{"compound": "perovskite compound SrHfO3", "system": "orthorhombic Pnma film, (001) epitaxy, isotropic in-plane strain +2%, pseudocubic axes b ≥ a", "method": "PBEsol on r2SCAN+rVV10 geometries", "remark": "not checked against measurements", "mean Born dynamical charge of oxygen in the a direction [e]": -2.73, "average O Born charge Z* parallel to b [e]": -2.73, "mean O Born charge Z* parallel to the c axis [e]": -2.75}
{"compound": "Ruddlesden–Popper (RP) compound Sr5Ti4O13", "system": "(001) film at +2% biaxial strain, space group Cmc21, the ideal Ruddlesden-Popper cell's axes a ≤ b", "method": "PBEsol on r2SCAN+rVV10 geometries", "remark": "not checked against measurements", "mean Born dynamical charge of oxygen in the a direction [e]": -2.92, "average O Born charge Z* parallel to b [e]": -2.92, "mean O Born charge Z* parallel to the c axis [e]": -2.98}
{"compound": "perovskite SrTiO3 with 1 Sc and 1 Nb both substituting for Ti per 4 formula units", "system": "minimum-energy configuration among those sampled, fully optimized, P1 symmetry, a ≤ b ≤ c in pseudocubic notation", "method": "PBEsol on r2SCAN+rVV10 geometries", "remark": "not checked against measurements", "mean Born dynamical charge of oxygen in the a direction [e]": -2.96, "average O Born charge Z* parallel to b [e]": -2.96, "mean O Born charge Z* parallel to the c axis [e]": -3.05}
{"compound": "anatase TiO2 supercell of 8 formula units with 4 Ti replaced by In and 2 O vacancies", "system": "space group C2/m, lowest-energy configuration sampled, fully relaxed at zero pressure, a ≤ b in the parent anatase frame", "method": "PBEsol on r2SCAN+rVV10 geometries", "remark": "not checked against measurements; the anatase cell is partly reconstructed", "mean Born dynamical charge of oxygen in the a direction [e]": -2.26, "average O Born charge Z* parallel to b [e]": -2.40, "mean O Born charge Z* parallel to the c axis [e]": -2.49}